Calculations on KCNS (Pbcm) (+2% uniaxial strain along [100]) with PBEsol yield an electron effective mass m* of 0.84 m_0.
Calculations on dicalcium aluminate (Ca2Al2O5) (Immm) with PBEsol yield an electron effective mass m* of 0.49 m_0.
With PBEsol, we obtain for K2PbMnV2O8 (P-3m1) (remark: doubtful) an electron effective mass m* of 2.19 m_0.
Calculations on Cu2CdSiSe3Te (Cm) with LMBJ yield an electron effective mass m* of 0.17 m_0.
Calculations on PtSiS (Pca2_1) with r2SCAN yield an electron effective mass m* of 0.27 m_0.
Calculations on Mg2SnS2Te (P3m1) with LDA yield an electron effective mass m* of 0.30 m_0.
With GLLB-SC, we obtain for KRb3Li4Te4 (I4mm) (-1% (001) biaxial strain) an electron effective mass m* of 0.29 m_0.
With rev-vdW-DF2, we obtain for Bi4Zr3O12 (I4/mmm) an electron effective mass m* of 0.35 m_0.
Calculations on chalcostibite CuSbS2 (Pnma) (at 4.5 GPa) with r2SCAN yield an electron effective mass m* of 1.10 m_0.
Calculations on corundum-type indium oxide (R-3c) (sheared by +1.5% between the [0001] and [1-100] axes) with GLLB-SC (remark: doubtful: the differences between the cells may be largely numerical noise or rounding) yield an electron effective mass m* of 0.23 m_0. Experimentally, unstrained In2O3 (Ia-3) has an electron mass of 0.3 m_e (density-of-states).
Calculations on CHI3 (P6_3) (at 3 GPa) with TASK yield an electron effective mass m* of 0.72 m_0.
Calculations on BeCdSiO4 (I-4) (using the BeCdGeO4 cell parameters) with TM yield an electron effective mass m* of 0.40 m_0.
With GFN1-xTB (tight binding), we obtain for AlB4As5 (Imm2) (remark: doubtful) an electron effective mass m* of 0.36 m_0.
Calculations on Rb2ZnSnTe4 (I-42m) (under uniaxial strain of -1.5% in the [001] direction, other dimensions fixed) with LDA yield an electron effective mass m* of 0.31 m_0.
Calculations on NaZnP (P-6m2) with r2SCAN (remark: doubtful) yield an electron effective mass m* of 0.41 m_0.
Calculations on ZrGe2Si3N8 (Pm) with r2SCAN yield an electron effective mass m* of 0.61 m_0.
Calculations on MgBi2O4 (C2/m) with PBEsol+D3(BJ) (remark: doubtful) yield an electron effective mass m* of 0.61 m_0.
With r2SCAN, we obtain for LaAlTiO5 (C2/c) (-1.5% (001) biaxial strain) (remark: doubtful) an electron effective mass m* of 3.56 m_0.
Calculations on CaSn2S3 (P-3m1) with LDA yield an electron effective mass m* of 0.20 m_0.
With PBEsol+U, we obtain for Ba2UPbO6 (Fm-3m) an electron effective mass m* of 0.91 m_0.
With LDA, we obtain for C5RuSe5 (C2/c) (at 8 GPa) an electron effective mass m* of 0.70 m_0.
Calculations on lead hafnate (PbHfO3) (Amm2) with WC yield an electron effective mass m* of 0.32 m_0.
Calculations on K5LiSbAs (R3m) with HSE06 yield an electron effective mass m* of 0.16 m_0.
With PBEsol, we obtain for PbMnZnF6 (P312) an electron effective mass m* of 0.59 m_0.